Simulation summary

Task: estimate the DD-PBE0 result for H_i in a-In-Ga-Zn-O (In:Ga:Zn = 1:2:1) (model 5 (171 atoms/cell), Fermi level at EC, reservoir ½H2) (remark: a learned potential made the glass; not checked against measurements).
Answer: formation energy at the most stable site in charge state +1 -0.20 eV and energy of formation at the most favourable site (charge -1, only the hydride included at -1) -0.37 eV

Task: estimate the r2SCAN on r2SCAN+rVV10 geometries result for a free-standing (100) film of 6 cation layers cut from rutile (P42/mnm) TiO2 (2×2 cell, with 3 NH3 taken up on each face per 54 Å² cell) (remark: not checked against measurements; these methods wrongly put other TiO2 phases below rutile).
Answer: formation energy from bulk rutile (P42/mnm) and free NH3 molecules at 0 K 14.1 meV per cation

Q: What does r2SCAN+rVV10 with PBEsol's Born charges and ε∞ give for perovskite-type SrTiO3 in which yttrium replaces 1 of the titanium atoms and fluorine replaces 1 of the oxygen atoms in 4 formula units (most stable configuration found, fully relaxed, P1 symmetry, pseudocubic a ≤ b ≤ c, clamped single-domain values at 0 K) (remark: this method missed its lab check; the cell is polar, so this may be a frozen ferroelectric's response; omits the quantum motion that keeps real SrTiO3 non-polar)?
A: The average static permittivity ⟨εs⟩ is 59.8, the static dielectric constant along a is 116, the static dielectric constant along b is 36.2 and the static relative permittivity along the c axis is 26.9.

Q: What does r2SCAN give for an In atom (with a share of the trapped electrons; neighbours O at 2.08, 2.13 and 2.14 Å; nearest metal In at 2.66 Å; 4.4 Å from the defect) at interstitial H (charge -1; as a hydroxyl; nearest metals Zn at 2.2 Å, Zn at 2.3 Å, In at 2.5 Å, Zn at 2.7 Å and Zn at 2.9 Å) in non-crystalline In–Ga–Zn oxide with [In]:[Ga]:[Zn] = 1:1:4 (remark: a learned potential made the glass; metals trap two of the electrons, and in HSE06 such forms are almost never as stable as charge +1; includes a lasting rearrangement of the glass)?
A: The s-electron gain inside the atomic sphere vs. the same atom with no defect is 0.16.

Q: What does r2SCAN give for Cu replacing Zr (Cu_Zr) in zirconium carbide [Fm-3m] (remark: not checked against measurements)?
A: The heat of solution of copper (references: bulk Cu and bulk Zr) is 7.27 eV.

Task: estimate the DD-PBE0 + transition-state theory with r2SCAN prefactors result for interstitial molecular H2 in amorphous indium zinc oxide (In:Zn = 2:1) (averaged over void-adjacent sites) (remark: a learned potential made the glass; not checked against measurements; only 4 of 8 sites gave a value).
Answer: log10 of the lowest-barrier hop's rate per second, charge 0, H2 moving to another site, at 100 °C 0.3, log10 of the lowest-barrier hop's rate per second, charge 0, H2 moving to another site, at 250 °C 3.7 and log10 of the lowest-barrier hop's rate per second, charge 0, H2 moving to another site, at 400 °C 5.6

Q: What does ωB97M-V//ωB97X-D3(BJ) give for gaseous W(NMe2) (name: (dimethylamido)tungsten) (remark: not checked against measurements)?
A: The vertical ionisation energy (VIE) is 6.58 eV, the adiabatic ionisation potential (AIP) is 6.56 eV, the EA_vert is 0.20 eV, the adiabatic electron affinity is 0.42 eV and the negative-ion vertical detachment energy is 0.62 eV.

Q: What does DD-r2SCAN give for a vacancy of Al in α-Al2O3 [R-3c] (net spin 3 μB at charge 0 and 2 μB at charge -1) (remark: the spin is unsure; such values missed their lab check)?
A: The ΔE_rel at q = 0, initial geometry q = -1 is 1.57 eV, the Huang–Rhys factor S for relaxation in charge state 0 from the geometry of charge state -1 is 22, the effective phonon energy at charge 0, 0/-1 configuration coordinate is 64 meV, the ΔE_rel at q = -1, initial geometry q = 0 is 1.52 eV, the Huang–Rhys factor S for relaxation in charge state -1 from the geometry of charge state 0 is 21 and the effective phonon energy at charge -1, 0/-1 configuration coordinate is 66 meV.

Task: estimate the PBE0-D3(BJ)//ωB97X-D3(BJ) result for the gas-phase dissociative electron attachment e⁻ + nBu → C2H5⁻ + C2H4 (parent molecule: butyl radical) (remark: not checked against measurements).
Answer: thermochemical threshold at 0 K 1.47 eV

Q: What does one-shot HSE06 on r2SCAN+rVV10 orbitals and geometries give for a free-standing (111) slab of polar orthorhombic (Pca21) HfO2 with 5 cation layers (polarization along c, 2 F⁻ adsorbed on the positive surface and 2 O replaced by F on the negative surface per 45 Å² cell) (remark: not checked against measurements; includes the effect of the field from its faces' net charge)?
A: The surface excess energy per unit area, averaged over the top and bottom surfaces and referenced to the crystal and free HF and H2O at 0 K is 0.439 J/m^2, the energy with respect to the bulk monoclinic (P21/c) phase and isolated HF and H2O molecules at 0 K is 195.0 meV per cation and the surface charge-pair formation energy E_f with respect to the clean film (per pair, HF in, H2O out, favorable if negative) is -2.572 eV.

Q: What does r2SCAN with semicore states give for an O atom (bonded to 3 In at 2.11 to 2.15 Å) in non-crystalline In–Ga–Zn oxide with [In]:[Ga]:[Zn] = 3:1:2 (pristine structure from quench run 5) (remark: such values missed their lab check; a learned potential made the glass)?
A: The ¹⁷O quadrupole coupling constant (C_Q) is 4.76 MHz.

Q: What does r2SCAN+rVV10 give for one Kr atom in organosilica glass (SiCOH) with Si:CH3 = 3:2 (model composition Si27C18O45H54) (at the limiting aperture of a single model cell, centered 1.54 Å from the closest atom of the undeformed glass, with a nearest contact of 2.74 Å from diffusant Kr to network H) (remark: not checked against measurements; the glass is a bond-switching model)?
A: The activation energy of permeability (peak of the lowest-barrier path across the glass, gas-phase reference) is 0.71 eV, the ETS − E_min for diffusion (TS: highest point of the easiest path through the glass, min: lowest-energy site) is 0.86 eV and the ΔE_ZPE for the barrier to permeation is 0.01 eV.